Calculated properties

crystal	space group	case	theory	remark	result
high-temperature Na₂Ti₃Cl₈	-	-	r2SCAN+U	the magnetic order is undecided	net magnetic moment μ 0.2 Bohr magnetons per atom
FeIr₄Al₅	No. 123	-	DFT-r2SCAN	-	E_f -0.9 eV atom⁻¹
InZr₄Te₈	No. 166	-	the Boltzmann equation for a metal (r2SCAN, scaled by Ziman's formula, with PBEsol's spin-orbit correction)	-	r2SCAN Ziman electron-phonon resistivity at 77 K, SOC-corrected where applicable 27.79 μΩ cm
BaNb₄O₅F	No. 123	-	DFT-r2SCAN	-	G 106 GPa; E-modulus 266 GPa
HfSi₂O₆	No. 15	-	DFT-PBEsol	-	G 57 GPa; E-modulus 143 GPa
La₃Si₂O(110) surface	No. 15	-	DFT-r2SCAN	-	surface energy γ 0.8 J/m2
HfMoP	No. 129	-	DFT-r2SCAN	-	calculated E_gap 0.0 eV
Ca₂In₃Sn₃	No. 166	-	DFT-r2SCAN	-	E_f -0.4 eV atom⁻¹
YInS₃	No. 11	-	DFT-r2SCAN	-	lattice thermal conductivity along the most conductive direction at room temperature (BTE, r2SCAN) 2.28 W/(m·K)
Li₃Ir	No. 225	-	DFT-r2SCAN	-	atomic volume 13 Å^3/atom
Sr₃ScCrO₆	No. 167	-	r2SCAN+U	-	ρ 5.11 g/cm³; decomposition energy (negative if stable) -51 meV/atom
TlCr(SO4)2	C2/m	-	r2SCAN+U, with HSE06's ε∞	-	ε_s 9
Ca4ZnSe5	R3m	-	Boltzmann equation in r2SCAN+rVV10	-	⟨Γ/ω⟩ (phonon BTE, r2SCAN, 300 K) 9.64 %
Ti5ON4	Immm	-	anisotropic Eliashberg theory in r2SCAN	-	anisotropic Eliashberg T_c (r2SCAN, with any spin-orbit correction) 24.1 K
CuHg₂AlSe₄	No. 82	-	DFT-r2SCAN	-	lattice thermal conductivity along the a axis at room temperature from the Boltzmann transport equation with r2SCAN 0.80 W/(m·K); b-axis κ_l at room temperature obtained by solving the BTE with the r²SCAN functional 0.80 W/(m·K); phonon thermal conductivity along the c axis at room temperature from r2SCAN Boltzmann transport calculations 0.81 W/(m·K); cutoff MFP giving half of the total lattice thermal conductivity at room temperature by the BTE with the r2SCAN meta-GGA 60.0 nm; average lattice thermal conductivity κ_L at room temperature without isotope scattering (Boltzmann transport equation, r2SCAN) 0.81 W/(m·K); r2SCAN BTE 4ph share of heat-carrying phonon scattering at room temperature 31.5 %
orthorhombic La₂TiO₅	-	temperature: 300	DFT-HSE06	-	four-phonon scattering rate normalized to the total rate for heat-carrying phonons at room temperature (BTE at the HSE06 level) 10.2 %; HSE06 BTE mean free path Λ_50 at 50% thermal conductivity accumulation at room temperature 19.7 nm
Ca₅Au₃	No. 140	-	r2SCAN+rVV10	-	E_p,mid/E_p,max of the three principal plasma energies 1; fraction of incident solar radiation absorbed by a flat surface 31 %; luminous transmittance in daylight (10 nm film) 43 %; −Re(ε)/Im(ε) at a wavelength of 1550 nm 0.41; optical reflectivity at a wavelength of 1550 nm 72 %; reflectance difference between polarizations at 1550 nm 5 points
Gd2SnI2	P-3m1	(0001) surface	r2SCAN+rVV10	-	surface energy γ 0.1 J/m2
CaZn7O8	P3m1	-	DFT-r2SCAN	-	G 36 GPa; E-modulus 98 GPa
NaCu4S4	P-3m1	-	DFT-r2SCAN	-	minimum over directions of the r2SCAN phonon-limited resistivity ρ at room temperature 18.96 μΩ cm; resistivity anisotropy ρ_max/ρ_min (r2SCAN) 197.46; r2SCAN electron-phonon resistivity at 77 K in the Ziman approximation 4.81 μΩ cm; phonon-limited temperature coefficient of resistivity α (r2SCAN, 300 K) 0.368 % per K; Drude mean free time of electrons at room temperature from the r2SCAN functional 21.0 fs; ħω_p (r²SCAN) 2.87 eV
RbNi₄As₃	No. 123	-	r2SCAN+rVV10, from the optical spectrum	-	conduction-electron plasma energy 4.04 eV
Cu₂SiSe₃	No. 9	-	r2SCAN's bands fitted to HSE06's (with spin-orbit coupling)	-	E_g of the adopted band structure in HSE06 with spin-orbit interaction 1.42 eV
HfZrTi₂Sb₂(110) surface	No. 107	-	DFT-r2SCAN	-	E_vac − E_F 3.2 eV
CuHgMn₂O₆	No. 12	-	r2SCANh	-	site magnetic moment (max.) 2.52 Bohr magnetons; volume magnetization μ_0M 0.00 T; lowest energy among non-FM spin configurations, referenced to FM -54 meV per magnetic atom
Ti₄GaC₂	No. 63	-	r2SCAN+rVV10	-	avg. imaginary dielectric constant from band-to-band transitions (800–2500 nm) 24.9; ⟨σ_abs⟩/V over the 700–1350 nm band for a small sphere in H₂O 5.9 μm² per μm³; ⟨σ_abs⟩/V over the 400–700 nm band for a small sphere in H₂O 13.0 μm² per μm³
stannous oxide(010) surface	No. 29	-	r2SCAN+rVV10	-	surface energy γ 0.2 J/m2
MgMoO₄·H₂O	No. 2	-	DFT-r2SCAN	-	net magnetic moment μ 0.0 Bohr magnetons per atom
Mg₂In₂Se₅	No. 164	-	rev-vdW-DF2	-	atomic volume 26 Å^3/atom
Cu₂ZnSnTe₃Se	No. 8	-	Boltzmann equation in r2SCAN+rVV10	without scattering by electrons	max-to-min anisotropy ratio of the phonon thermal conductivity at room temperature from r²SCAN BTE calculations 1.15; lowest directional κ_L at room temperature (r2SCAN, phonon BTE) 7.25 W/(m·K); Tr(κ_L)/3 at room temperature from DFT (r2SCAN) and the Boltzmann transport equation 7.91 W/(m·K)
Ta₄CN(011̄2) surface	No. 164	-	DFT-r2SCAN	-	surface energy γ 2.3 J/m2
iron(III) oxyfluoride(310) surface	No. 84	-	r2SCAN+U	-	surface energy γ 0.6 J/m2
Ba₃MgO	No. 221	-	DFT-r2SCAN	-	E_f -1.1 eV atom⁻¹